Calculated properties

r²SCAN run on RbK2I3 (P-3m1) finished: energy of formation = -1.8 eV/atom
r²SCAN run on Au2Ga2Sn (P63/mmc) finished: volume = 20 Å³/atom
r2SCAN+rVV10 run on Sc2I3 (C2/m), scandium-site titanium (Ti_{Sc}) (4-fold site), Ti doping level: 25% finished: net spin moment of the cell = 1 μB, largest spin moment on one atom = 0.889 μB
PBEsol run on Ba2CuO3 (Immm), Ta substituting for Cu, 1 in 5 finished: density of states within about 0.4 eV of the Fermi level = 0.164 states/eV per atom